Simulation summary

compound & case & theory & remark & platinum-195 hyperfine interaction principal value of least magnitude [MHz] & principal component of A(¹⁹⁵Pt) with the middle absolute value [MHz] & largest-magnitude principal value of the ¹⁹⁵Pt hyperfine tensor [MHz] & core-polarization part of the isotropic ¹⁹⁵Pt hyperfine coupling [MHz] \\
\hline
Si & defect pair of a F interstitial and a substitutional Pt impurity (F_i–Pt_Si), charge 0, spin 1/2, about Cs symmetry, nucleus: Pt with 4 Si at 2.25 to 2.35 Å, part of the defect and with the most spin & HSE06 hybrid DFT & transition-metal guests' couplings missed their lab check; sensitive to the k-mesh; much of the isotropic part may be the PAW potential's error; the orbital term is left out, and may be large & 128 & -660 & -770 & -70 \\